First-principles data

A defect pair of a Sn-for-Hf substitution and an interstitial Cu atom in monoclinic hafnium dioxide (P21/c, No. 14) (charge 0, spin 1/2, about C1 symmetry, nucleus: Sn with 5 O at 2.03 to 2.21 Å and 1 Cu at 2.45 Å, part of the defect and with the most spin) was studied in DD-PBE0 on HSE06 geometries (remark: this charge is never the stable one; the isotropic part lacks core polarization), where its isotropic component of the tin-119 hyperfine tensor equals -20142 MHz and its anisotropic part (A∥ − a)/2 of the ¹¹⁹Sn hyperfine interaction equals -125 MHz. Within r2SCAN, a Ga atom (bonded to 4 O; 3.95 Å from the defect) at an O vacancy holding one H (charge +1; as H on metal; the missing O was bonded to 1 Ga and 3 Zn; nearest metals Zn at 1.7 Å, Zn at 2.1 Å, Zn at 2.2 Å, Ga at 3.0 Å and Zn at 3.4 Å) in a-GaZnO (Ga:Zn = 1:5) (remark: not checked against measurements; a learned potential made the glass; without the cell's charged background, about 0.2 eV higher per unit of positive charge; with the core hole its sign may differ) is found to have a Ga 1s XPS binding energy shift (initial-state approximation) referenced to the mean of all Ga sites in the defect-free film of 0.04 eV and a change in the atom's initial-state Ga 1s binding energy on introducing the defect of 0.06 eV.